| Crystal | Symmetry | Case | Method | Remark | Stretching force constant between tellurium and each of its 4 nearest silicon atoms [eV/Å²] |
|---|---|---|---|---|---|
| diamond cubic Si | Fd-3m | Te on Si's site, neutral | hybrid DFT (HSE06) | rough, as its electronic state depends on the k-points; the force constants are rough | 3.6 |